First-principles data

Compound, Symmetry, expt., Theory, Shear elastic modulus [GPa], Young's modulus of elasticity [GPa], Poisson's ratio ν, Volumetric mass density [g cm⁻³], Bulk modulus [GPa], AU
NiRhO2, R-3m, -, r2SCAN+U, 83.6, 216, 0.29, 7.50, 155, 1.1
ScNbFe4, F-43m, -, r²SCAN, 86.7, 215, 0.24, 7.10, 136, 0.12
alpha-AgVO3, C2/c, AgVO3 (orthorhombic): density = 5200 kg/m³, r²SCAN, 9.8, 27.2, 0.39, 4.76, 35.8, 3.1
Ge4 Ir3 Pd1 Y2, P-4m2, -, r²SCAN, 43.4, 119, 0.38, 10.7, 159, 0.35
In2 Ni1 Sr2, C2/m, -, r²SCAN, 17.2, 44.8, 0.30, 5.37, 37.7, 0.85
L12 Mn3Ir, -, "density = 11070 kg/m³, or 11.07 g/cm³ (L12 (AuCu3 type))", r²SCAN, 94.0, 231, 0.23, 10.7, 144, 0.90
Au1 Nb1 Ta1, P21/m, -, r²SCAN, 65.4, 176, 0.35, 14.8, 195, 0.51
As1 La2 Pt8, Amm2, -, r²SCAN, 58.5, 158, 0.35, 15.2, 169, 0.15
Zr6CoIn2, P-62m, -, r²SCAN, 51.5, 133, 0.29, 7.15, 105, 0.02
Ga1 Mg4 Pd3, P4/mmm, -, r²SCAN, 30.3, 81.4, 0.34, 6.19, 86.9, 5.4
Cu2MgMnS4, I-42m, -, r²SCAN, 17.9, 49.6, 0.38, 3.60, 70.7, 1.4
Sc8Zr, Fmm2, -, r²SCAN, 28.3, 73.2, 0.29, 3.36, 58.3, 2.1
Ni3 Pt1 Si4, Pm, -, r²SCAN, 91.9, 236, 0.29, 7.89, 183, 0.74
Ca3Ni6Ge2, Im-3m, -, r²SCAN, 54.0, 136, 0.26, 5.90, 95.2, 0.29
Ba6 O1 S15 Ti5, C2221, -, r²SCAN, 26.9, 68.6, 0.28, 4.08, 50.9, 0.28
N2 Rh1 Ti4, Cmcm, -, r²SCAN, 125, 316, 0.26, 6.23, 222, 0.12
Cu2ZnGeTeS3, Cm, -, r²SCAN, 33.2, 86.5, 0.30, 4.96, 72.9, 0.83
O1 S1 Zr6, R-3, -, r²SCAN, 49.5, 131, 0.32, 6.22, 122, 1.4
Sc5RhCu4, P4/mmm, -, r²SCAN, 44.4, 117, 0.31, 5.72, 104, 0.13
Pd5 Sb1 Sc1, P4/mmm, -, r²SCAN, 55.1, 147, 0.33, 9.67, 148, 0.63
Mn2 O24 P6 Sn1 V3, P1, -, r2SCAN+U, 57.5, 152, 0.32, 3.53, 142, 0.11
Au6 Mn2 Pd3, C2/m, -, r²SCAN, 41.0, 113, 0.38, 14.9, 153, 0.78
Ag1 Sn1 Sr1, Imm2, -, r²SCAN, 28.6, 71.3, 0.25, 6.38, 44.9, 0.38
Ca2Ru3B5, C2, -, r²SCAN, 63.8, 167, 0.31, 5.27, 141, 2.7